Computed values

Formula & Space group & Theory & Formation energy from the elements [eV/atom] & lab value \\
\hline
Bi2O3 & P1 & r²SCAN & -1.26 & Bi2O3 (P21/c): formation enthalpy = -573.9 kJ/mol \\
Mo5SiB2 & I4/mcm & r²SCAN & -0.42 & - \\
WSnNaCs$_{4}$O$_{3}$F$_{9}$ & No. 160 & r²SCAN & -2.87 & - \\
CeTh6ZrO16 & R-3m & r²SCAN & -4.04 & - \\
Sn$_{4}$Ir$_{3}$I$_{2}$ & No. 164 & r²SCAN & -0.21 & - \\
silicon carbide (SiC) & No. 160 & r²SCAN & -0.16 & SiC (3C, F-43m): formation enthalpy = -62.7 kJ/mol (298 K) \\
Ir$_{2}$Ni$_{11}$B$_{12}$ & No. 12 & r²SCAN & -0.21 & - \\
ThY$_{4}$N$_{5}$ & No. 12 & r²SCAN & -1.92 & - \\
CoFe7Mo12O48 & P1 & r²SCAN+U & -1.83 & - \\
FeSbO$_{3}$ & No. 148 & r²SCAN+U & -1.57 & - \\
niobium ditelluride (NbTe$_{2}$) & No. 160 & r²SCAN+D4 & -0.55 & - \\
Mn$_{8}$KO$_{16}$ & No. 1 & r²SCAN+U & -1.93 & - \\
PbRb$_{8}$Br$_{7}$ & No. 215 & r²SCAN+rVV10 & -1.76 & - \\
Ru$_{2}$NbY & No. 225 & r²SCAN & -0.31 & - \\
PtLa & No. 194 & GGA-PBEsol & -1.05 & PtLa (Cmcm): formation enthalpy = -199 kJ/mol (298 K, high temperature calorimetry) \\
Cd$_{2}$Nd$_{2}$Ba$_{2}$H & No. 82 & GGA-PBEsol & -0.28 & - \\